Calculations on the N<sub>Ga</sub> defect in wurtzite GaN [No. 186] (charge +3, spin 1/2, about Cs symmetry, nucleus: Ga with 4 N at 1.93 to 1.95 Å, 1.95 Å from the atom with the most spin) with r2SCAN on HSE06 geometries yield a quadrupole coupling eQVzz/h of ⁶⁹Ga of 12.3 MHz and a net spin on the atom (in its Voronoi cell) of -0.004 electrons. Calculations on F<sub>O</sub>-V<sub>Ga</sub> in monoclinic Ga<sub>2</sub>O<sub>3</sub> (charge -1, spin 1/2, on the Ga site with 4 O at a mean 1.84 Å and the O site with 3 Ga at a mean 1.91 Å, about Cs symmetry, nucleus: Ga with 4 O at 1.83 to 1.87 Å, 3.23 Å from the atom with the most spin, mean of 2 alike) with DD-PBE0 on HSE06 geometries yield a quadrupole coupling eQVzz/h of ⁶⁹Ga of 15.7 MHz and a net spin on the atom (in its Voronoi cell) of -0.001 electrons.